Simulation summary

Crystal  System  Method  Remark  Result
N on O's site near the interface of amorphous HfO2 on amorphous In3GaZn2O8  6.4 Å into the amorphous In3GaZn2O8 from interface 1, at a site bonded to 1 Ga + 2 In + 1 Zn  r2SCAN meta-GGA  one site in one model; the glass itself may hold the carrier; includes a wider rearrangement of the stack; not converged with the cell's size; its depth differs with its charge; the same calculation in HSE06 missed its lab check  (+5/+4) charge transition level above the VBM of amorphous In₃GaZn₂O₈ 0.27 eV; (+4/+2) charge transition level above the VBM of amorphous In₃GaZn₂O₈ 0.41 eV
near-interface Al_In in an a-Al₂O₃/a-In₃GaZn₂O₈ stack  0.1 angstroms inside the Al₂O₃ (amorphous) from interface 1  r2SCAN meta-GGA  one site in one model; one charge is only metastable; the glass itself may hold the carrier; involves a charge at which the stack's own anions bond to each other; the same calculation in HSE06 missed its lab check  (+2/+1) charge transition level above the VBM of amorphous In₃GaZn₂O₈ 0.08 eV; (+2/0) charge transition level above the VBM of amorphous In₃GaZn₂O₈ 0.05 eV